YMoO3 in Pnma, start: r²SCAN | spin-polarised G0W0 from r2SCAN (with r2SCAN+U's spin-orbit coupling added) | QP gap E_g (G0W0/r2SCAN, with spin-orbit interaction) 2.42 eV | conduction band edge spin splitting (r2SCAN+G0W0 with SOC) 0.00 eV | energy of the lowest unoccupied d level above the conduction band minimum (G0W0 on r2SCAN, with SOC) 0.00 eV